Q: What does PBEsol+SOC give for the (10-10) surface of trigonal Br6CrCs2Li (P-3m1) (6.4 Å slab) (remark: doubtful: it includes the strain energy of another functional's geometry)?
A: The surface energy is 0.11 J/m2.

Q: What does EAM (force field) give for the (100) surface of monoclinic MoW5 (C2/m) (14.2 Å slab)?
A: The surface energy is 3.08 J/m2.

Task: estimate the HSE03 result for the (001) surface of VMo4 (C2/m) (10.7 Å film) (remark: doubtful: it includes the strain energy of another functional's geometry).
Answer: surface energy 3.43 J/m2

Task: estimate the PBEsol result for the (001) surface of monoclinic Pt2Rh2Ti3 (C2/m) (6.3 Å slab).
Answer: surface energy 2.27 J/m2

Q: What does PET-OMat-S (machine-learned potential) give for the (10-10) surface of hexagonal Au5Y3 (P-62m) (12.6 Å slab)?
A: The surface energy is 1.06 J/m2.

Q: What does PET-OMat-S (machine-learned potential) give for the (010) surface of monoclinic C6MoTi5 (C2/m) (9.1 Å slab)?
A: The surface energy is 3.17 J/m2.

Task: estimate the HISS result for the (100) surface of tetragonal Co2Ti2Y (I4/mmm) (16.4 Å slab) (remark: doubtful: it includes the strain energy of another functional's geometry).
Answer: surface energy 1.84 J/m2

Q: What does r2SCAN give for the (11-20) surface of rhombohedral Mo3Ta4 (R3m) (9.1 Å slab)?
A: The surface energy is 2.77 J/m2.

Task: estimate the PBEsol result for the (110) surface of Heusler PbPd2Sc (4.7 Å slab).
Answer: surface energy 1.04 J/m2

Q: What does r2SCAN give for the (111) surface of Sc2CrH6 (Fm-3m) (11.2 Å film)?
A: The surface energy is 1.06 J/m2.

Q: What does HSE06 give for the (100) surface of Sc5PSe4 (I4/m) (17.0 Å film) (remark: doubtful: it includes the strain energy of another functional's geometry)?
A: The surface energy is 0.94 J/m2.

Q: What does MS0 give for the (11-20) surface of rhombohedral AgAl4Co2 (R-3m) (7.0 Å slab) (remark: doubtful: it includes the strain energy of another functional's geometry)?
A: The surface energy is 1.39 J/m2.

Task: estimate the r2SCAN result for the (10-10) surface of Sr3P2 (P-3m1) (17.6 Å film).
Answer: surface energy 1.18 J/m2

Q: What does HSE06 give for the (001) surface of cubic Al12Re (Im-3) (7.5 Å slab) (remark: doubtful: it includes the strain energy of another functional's geometry)?
A: The surface energy is 1.26 J/m2.

Task: estimate the HSE06 result for the (100) surface of tetragonal AgBGeO4 (I-4) (9.7 Å slab).
Answer: surface energy 1.17 J/m2

Q: What does vdW-DF-C09 give for the (100) surface of Cu5In (Cmmm) (7.6 Å film) (remark: doubtful: it includes the strain energy of another functional's geometry)?
A: The surface energy is 1.81 J/m2.

Task: estimate the WC result for the (11-20) surface of rhombohedral LaRbS2 (R-3m) (4.3 Å slab).
Answer: surface energy 0.59 J/m2

Task: estimate the HSE06 result for the (001) surface of orthorhombic CoGeZr (Pnma) (7.1 Å slab) (remark: doubtful: it includes the strain energy of another functional's geometry).
Answer: surface energy 2.64 J/m2

Task: estimate the r2SCAN result for the (100) surface of tetragonal CuGa2Sc2 (P4/mbm) (6.4 Å slab).
Answer: surface energy 1.62 J/m2

Task: estimate the WC result for the (0001) surface of Pt7Ag2 (P-31m) (6.9 Å film) (remark: doubtful: it includes the strain energy of another functional's geometry).
Answer: surface energy 1.59 J/m2

Task: estimate the PBEsol result for the (100) surface of monoclinic Co3Ni2O8 (C2/m) (4.4 Å slab) (remark: doubtful).
Answer: surface energy 0.71 J/m2

Q: What does PBEsol give for the (100) surface of BaCu2P2 (I4/mmm) (7.9 Å film)?
A: The surface energy is 0.79 J/m2.

Q: What does HSE06 give for the (101) surface of tetragonal FeTa5 (P4/mmm) (12.1 Å slab) (remark: doubtful: it includes the strain energy of another functional's geometry)?
A: The surface energy is 2.90 J/m2.

Q: What does HSE06 give for the (110) surface of orthorhombic Cd2MgTe3 (Cmc2_1) (9.0 Å slab)?
A: The surface energy is 0.24 J/m2.

Task: estimate the r2SCAN result for the (001) surface of orthorhombic Al2Mo (Cmcm) (7.3 Å slab).
Answer: surface energy 2.38 J/m2

Task: estimate the r2SCAN result for the (11-20) surface of trigonal Mo2P4TaW (P3m1) (4.8 Å slab).
Answer: surface energy 2.29 J/m2

Q: What does PET-OMat-S (machine-learned potential) give for the (11-20) surface of Co5Pd (P-3m1) (7.6 Å film)?
A: The surface energy is 2.05 J/m2.

Q: What does HSE06 give for the (110) surface of cubic F6K2NaRh (Fm-3m) (11.8 Å slab)?
A: The surface energy is 0.45 J/m2.

Q: What does LDA give for the (110) surface of monoclinic Pb4SSe4Sn (C2/m) (8.1 Å slab) (remark: doubtful: it includes the strain energy of another functional's geometry)?
A: The surface energy is 0.50 J/m2.

Task: estimate the HSEsol result for the (100) surface of tetragonal Sc5Se4Si (I4/m) (8.6 Å slab) (remark: doubtful: it includes the strain energy of another functional's geometry).
Answer: surface energy 1.02 J/m2

Q: What does r2SCAN+SOC give for the (110) surface of PtCuAl (F-43m) (6.1 Å film)?
A: The surface energy is 1.33 J/m2.

Q: What does PBEsol give for the (100) surface of tetragonal Ba2CuO6U (I4/m) (8.5 Å slab)?
A: The surface energy is 0.94 J/m2.